DFT results

## ordered Ga$_{0.25}$Al$_{0.75}$P$_{0.5}$As$_{0.5}$ (space group Pmm2, no. 25), pressure: 4.5 GPa
r2SCAN results
maximum distance from Al to its first-shell neighbors: 2.403 Å
volume change: -4.780 %

## ordered AlP$_{0.5}$Sb$_{0.5}$ (space group Pmc2$_1$, no. 26), biaxial ε$_∥$ = +1%, (001) plane
r2SCAN results
maximum distance from Al to its first-shell neighbors: 2.683 Å
strain perpendicular to the (001) plane: -0.431 %

## AlCo$_3$W$_2$ (space group Cmmm, no. 65), biaxial ε$_∥$ = -1.2%, (001) plane
r2SCAN results
maximum distance from Al to its first-shell neighbors: 2.731 Å
strain perpendicular to the (001) plane: 0.955 %

## AlMg$_2$Pd$_2$ (space group Immm, no. 71), +1.5% [001] uniaxial strain
r2SCAN results
maximum distance from Al to its first-shell neighbors: 2.454 Å
average strain perpendicular to the loading direction: -0.308 %

## GaAl2As3 (space group Imm2)
r2SCAN results
maximum distance from Al to its first-shell neighbors: 2.457 Å

## ordered In$_{0.25}$Ga$_{0.5}$Al$_{0.25}$Sb$_{0.5}$As$_{0.5}$ (space group Cm, no. 8), -2% [001] uniaxial strain
HSE06 results
maximum distance from Al to its first-shell neighbors: 2.654 Å
average strain perpendicular to the loading direction: 0.504 %

## Ga2AlInAs3Sb (space group Cm), -1% biaxial strain in the (100) plane
r2SCAN results
maximum distance from Al to its first-shell neighbors: 2.628 Å
strain perpendicular to the (100) plane: 0.497 %

## ordered In$_{0.5}$Ga$_{0.25}$Al$_{0.25}$P$_{0.75}$Sb$_{0.25}$ (space group Cm, no. 8), biaxial ε$_∥$ = -2%, (001) plane
HSE06 results
maximum distance from Al to its first-shell neighbors: 2.587 Å
strain perpendicular to the (001) plane: 1.940 %